1. ordered PbS0.5Te0.5 in C2/m, No. 12: SevenNet-l3i5 (machine-learned potential) GH 20.31 GPa, polycrystalline Young's modulus (Hill) 52.41 GPa, energy difference ΔE with respect to the P4/mmm phase -51.89 meV per atom, Poisson's ratio (Voigt–Reuss–Hill average) 0.290, longitudinal acoustic velocity (polycrystalline average) 2.986 km/s, transverse elastic wave velocity in the polycrystal 1.623 km/s
2. Rb2SeI6 in Fm-3m, No. 225: PET-MAD-S 1.6 (machine-learned potential) GH 5.93 GPa, polycrystalline Young's modulus (Hill) 15.12 GPa, single-crystal elastic constant C11 16.83 GPa, single-crystal elastic constant C12 8.37 GPa, single-crystal elastic constant C44 7.44 GPa, Poisson's ratio (Voigt–Reuss–Hill average) 0.275
3. Mn2Au3 in I4/mmm, No. 139: MACE-MPA-0 (machine-learned potential) GH 30.75 GPa, polycrystalline Young's modulus (Hill) 84.60 GPa, single-crystal elastic constant C11 121.4 GPa, single-crystal elastic constant C12 107.6 GPa, single-crystal elastic constant C13 105.3 GPa, single-crystal elastic constant C33 147.9 GPa
4. HgInBr4 in P-1, No. 2: MACE-MPA-0+D3(BJ) (machine-learned potential) GH 5.00 GPa, polycrystalline Young's modulus (Hill) 12.88 GPa, Poisson's ratio (Voigt–Reuss–Hill average) 0.288